First-principles data

* MgZn₃Se₄ (P4̄3m), point defect Br_{Se}, ordered alloy: r2SCAN with HSE06 band edges + a hydrogenic model with r2SCAN's band mass (remark: the host's gap may be too narrow; this method missed its lab check) (+/0) thermodynamic transition level above the valence band edge 2.61 eV, (+/0) thermodynamic transition level below the conduction band edge 0.03 eV
* the reaction SiF* + H* → HF* + Si* on Co/Si-terminated CoSi2(110): harmonic transition-state theory on rev-vdW-DF2 (remark: this method missed its lab check on barriers) log₁₀(k1/s⁻¹), forward step, per site with θ = 1 for each adsorbed reactant, T = 200 °C -10.5, log₁₀(k1/s⁻¹), forward step, per site with θ = 1 for each adsorbed reactant, T = 300 °C -6.3, log₁₀(k1/s⁻¹), forward step, per site with θ = 1 for each adsorbed reactant, T = 400 °C -3.4, log10 of the reverse reaction rate per site in s⁻¹ at unit coverages and 300 °C 8.2
* β-trisilicon tetranitride, B_{Si}-C_{N} associate, 3-fold Si-coordinated N site, mean distance 1.73 Å, total magnetic moment 0 μB for q = 0 and 1 μB for q = -1: HISS (remark: such values missed their lab check) reorganisation energy λ for q = 0, starting at the q = -1 equilibrium geometry 0.91 eV, Huang–Rhys factor S for relaxation in charge state 0 from the geometry of charge state -1 14, effective phonon energy ħΩ in charge state 0, along the 0/-1 configuration coordinate 55 meV, reorganisation energy λ for q = -1, starting at the q = 0 equilibrium geometry 3.87 eV, Huang–Rhys factor S for relaxation in charge state -1 from the geometry of charge state 0 76, effective phonon energy ħΩ in charge state -1, along the 0/-1 configuration coordinate 49 meV
* the reaction HfH(NH2)CpCl* → HfH(NH2)Cl* + (Cp)* on Hf/N-terminated HfN(100): rev-vdW-DF2 (remark: this method missed its lab check) Ea from the adsorbed reactant 1.89 eV
* Sn–O bond cleavage in Sn(OH)₃-OSn(OH)₃ (SnO₂ cluster model) by HF₂⁻ and NH₄⁺ in aqueous solution, 3 additional explicit water molecules, 1 M preassociated etchant, incoming ligand binds to the metal first: ωB97M-V/SMD//B3LYP-D4 (remark: this method missed its lab check; includes the metal's uptake of water; the metal may hold too few waters; forms with a further bridge, which can be much lower, were left out) ΔGPC relative to isolated reactants (T = 25 °C) -123.0 kJ/mol
* polar Pca2₁ ZrO₂ with cation-site Sc and anion-site H fractions of 3.12% and 1.56% respectively, zero stress, one Zr₃₁ScO₆₃H SQS supercell, coherent switching path through the t-phase: r2SCAN meta-GGA (remark: not checked against measurements) energy barrier for polarization reversal 40.5 meV per formula unit, relative energy of the reversed state (initial state = 0, dopants not redistributed) 3.1 meV per formula unit, half the switched polarization along c 50.5 μC cm⁻²
* amorphous In-Ga-Zn oxide (In:Ga:Zn = 5:1:6), Zn atom (bonded to 5 O; 3.99 Å from the defect) at an O vacancy (charge +2; the missing O was bonded to 4 Zn; nearest metals Zn at 2.0 Å, Zn at 2.1 Å, Zn at 2.1 Å, Zn at 2.3 Å and Ga at 3.3 Å): r2SCAN meta-GGA (remark: not checked against measurements; a learned potential made the glass; without the cell's charged background, about 0.2 eV higher per unit of positive charge; with the core hole its sign may differ) ΔEB(Zn 1s, initial state) with respect to the pristine-film Zn average -0.41 eV, initial-state Zn 1s core-level shift (CLS) from the same atom's binding energy in the pristine structure -0.14 eV
* zinc-blende ZnSe (F4̄3m), point defect Ge_{Zn}, total magnetic moment 1 μB for q = +1 and 0 μB for q = 0: r2SCAN meta-GGA (remark: such energies were too low in their lab check) vertical optical emission energy, conduction band to defect, charge +1 before capture 0.54 eV, E_abs for electron photoemission to the conduction band from q = 0 (vertical) 1.31 eV, vertical optical emission energy, defect to valence band, charge 0 before capture 0.56 eV, E_abs for hole photoemission to the valence band from q = +1 (vertical) 1.33 eV
* α-cristobalite SiO2(101) with 4.9 single silanols per nm², band of the bend of OH bonded to Ru and Si (mixed with the bend of CH bonded to two C and Ru; one mode per cell) at the reacting site after the step Ru(chd)(CO)3 → Ru(chd)(CO)2* + CO (chd = 1,3-cyclohexadiene), 1.6 nm² cell: r2SCAN+rVV10 (remark: such values missed their lab check in r2SCAN+rVV10; the product may have lower forms) ω_harm 1038 cm-1
* β-carborundum, B_{C}-V_{C} associate, 3C polytype, charge 0, spin 1/2, about Cs symmetry, nucleus: C with 4 Si at 1.87 to 1.88 Å, 1.87 Å from the atom with the most spin, mean of 2 alike: PBEsol on HSE06 geometries (remark: not a gapped ground state in this method) ¹³C Fermi contact term a 9.07 MHz, axial component b of the carbon-13 hyperfine tensor (A∥ = a + 2b) 1.68 MHz, integrated spin magnetization in the atom's Voronoi volume 0.018 electrons
* ruthenium (0001) bearing a complete H adlayer in the fcc positions, O atom (in a molecule with no bond to the surface; bonded to C and Hf; O-C 1.39 Å, O-Hf 1.90 Å) of intact adsorbed Hf(OMe)4, adsorbed at a surface density of 0.99 × 10¹⁴ per cm²: r2SCAN on r2SCAN+rVV10 geometries (remark: the hole is probably overscreened in this small cell) O Bader charge (core-hole state, incl. hole charge) -0.70 e, number of electrons gained by the adsorbate on core-hole formation from Bader analysis, which overestimates the charge transfer 0.40
* adsorbed AlF on the Al-terminated ZrAl₃(110) slab in the D0₂₃ structure: r2SCAN+rVV10//rev-vdW-DF2 (remark: the same calculation in rev-vdW-DF2 missed its lab check) energy of adsorption (negative = exothermic) -2.15 eV, formation energy (reference species: Al(s), HF(g), H₂(g)) -1.70 eV
* adsorption structure of HCOOH on bare, non-hydroxylated m-HfO₂(001), adsorbed as the whole molecule, 0.95 per square nanometre: r2SCAN+rVV10 (remark: the surface is metastable, as it has a lower form; at best metastable, as a reacted form is lower in r2SCAN+rVV10; a bond of the surface opens) adsorption energy, defined as E(adsorbate/surface) − E(surface) − E(free adsorbate) -2.88 eV
* the product complex of the gas-phase protolysis Ta((CH3)3CN)(N(CH3)2)3 + (CH3)3CNH2 → Ta((CH3)3CNH)((CH3)3CN)(N(CH3)2)2 + HN(CH3)2, singlet: ωB97X-D3(BJ) H-N internuclear distance for the bond formed in going from reactants to products 1.02 Å, Mayer bond order of the H–N bond formed in the reaction 0.95
* RhCl₃ on Al/Rh-terminated RhAl(110) with 5.9 preadsorbed Cl atoms/nm², surface cell area 1.01 nm²: rev-vdW-DF2 (remark: this method missed its lab check on clean surfaces; an adsorbed state may be short-lived; it may split as it lands) E_ads − E_ads(clean surface), positive if weaker 1.45 eV
* amorphous Ga-Zn oxide (Ga:Zn = 5:1), Ga atom (bonded to 4 O; to 5 O without the defect; 3.70 Å from the defect) at interstitial H (charge -1; as a hydroxyl; nearest metals Ga at 2.3 Å, Ga at 2.6 Å, Ga at 2.7 Å, Zn at 3.0 Å and Ga at 3.2 Å): HSE06 on r2SCAN geometries (remark: such values missed their lab check; a learned potential made the glass; metals trap two of the electrons; includes a lasting rearrangement of the glass) ⁷¹Ga QCC (C_Q) -20.2 MHz
* the aqueous cleavage of the Si-N bond of SiF3-NHBH2 (a cluster model of SiBN) by H3PO4, 3 further explicit waters, etchant at 1 mol/L, associative path: ωB97M-V/C-PCM//B3LYP-D4 (remark: this method missed its lab check; in ωB97M-V/SMD it lies below a neighboring minimum, so is no barrier from that side) relative Gibbs energy of TS3 (Si-N scission, 25 °C, separated reactants = 0) 29.9 kJ/mol
* a shorted capacitor of wurtzite Ga0.67Sc0.33N (0001) between Al-ended IrAl(001) electrodes, 8 cation planes thick, ordered alloy with zigzag chains of the rarer cation, CsCl-type IrAl strained to fit the film, abrupt single-domain model: PBEsol on r2SCAN+rVV10 geometries (remark: the same calculation in HSE06 missed its lab check) Φn (P pointing away from the interface) 0.45 eV, EC − EF at the interface that the polarisation points towards 1.59 eV, Schottky barrier for holes ΦBp (P away from the contact) 2.60 eV, hole SBH at the interface on the head side of the polarization vector 1.47 eV
* bare NiSi(010), in the setting Pnma, whose b is the shortest axis, N atom (bonded to H and 2 C, and to Si of the surface) of intact adsorbed pyrrole, coverage 0.89 per nm²: r2SCAN on r2SCAN+rVV10 geometries (remark: the thin slab distorts; the surface is metastable, as it has a lower form) ground-state Bader charge of N -1.29 e, N Bader charge (core-hole state, incl. hole charge) -1.23 e, number of electrons gained by the adsorbate on core-hole formation from Bader analysis, which overestimates the charge transfer 0.58
* a-InGaZnO (In:Ga:Zn = 10:1:1), O atom (bonded to 4 In; 2.87 Å from the defect) at an O vacancy with one H 2.5 Å away (charge -1; as H on metal; the missing O was bonded to 2 In and 1 Ga; the metals nearest to the vacant site are In at 1.4 Å, Ga at 1.6 Å, In at 2.2 Å, In at 3.2 Å and In at 3.5 Å): HSE06 on r2SCAN geometries (remark: such values missed their lab check; a learned potential made the glass; metals trap two of the electrons, and in HSE06 such forms are almost never as stable as charge +1) C_Q(¹⁷O) 2.80 MHz
* AlN (aluminium nitride) (P6₃mc), O substituting for N at a c-type threading screw dislocation (TSD), screw dislocation, b = [0001], line parallel to b, lowest-energy core configuration found, 1 defect per 10.0 Å of dislocation length: r2SCAN meta-GGA (remark: this method missed its lab check in Si) dislocation binding energy of the defect with charge +1, positive if attractive 1.60 eV, dislocation binding energy of the defect with charge 0, positive if attractive 3.55 eV, dislocation binding energy of the defect with charge -1, positive if attractive 5.16 eV
* gaseous Ge(SMe)4, name: tetrakis(methanethiolato)germane: binary-encounter-Bethe (BEB) theory on G0W0 levels//ωB97X-D3(BJ) (remark: not checked against measurements) total electron impact ionisation cross-section at 10 eV 0.738 Å², total electron impact ionisation cross-section at 12 eV 2.95 Å², total electron impact ionisation cross-section at 15 eV 7.21 Å², total electron impact ionisation cross-section at 20 eV 15.0 Å², total electron impact ionisation cross-section at 30 eV 25.3 Å², total electron impact ionisation cross-section at 50 eV 32.2 Å²
* one Ag adatom at the A step of Zn(0001), the step with a square microfacet: transition-state theory on PBEsol with r2SCAN+rVV10's prefactor (remark: the same calculation in r2SCAN+rVV10 missed its lab check on barriers) rate constant k(25 °C) per path for hops along the step's lower edge 1e+08 s⁻¹, rate constant k(100 °C) per path for hops along the step's lower edge 7.6e+08 s⁻¹, rate constant k(250 °C) per path for hops along the step's lower edge 7.4e+09 s⁻¹, rate constant k(400 °C) per path for hops along the step's lower edge 2.6e+10 s⁻¹
* the aqueous cleavage of the Sn-O bond of Sn(OH)3-OGa(OH)2(H2O) (a cluster model of an oxide of In, Ga, Zn or Sn, such as IGZO or ITO) by oxalic acid, 3 further explicit waters, etchant at 1 mol/L, a path on which the metal first binds the new group: ωB97M-V/C-PCM//B3LYP-D4 (remark: this method missed its lab check; no saddle was found, so a constrained structure stands in for it; includes the metal's uptake of water; the metal may hold too few waters; forms with a further bridge, which can be much lower, were left out) relative Gibbs energy of TS3 (Sn-O scission, 25 °C, separated reactants = 0) -83.0 kJ/mol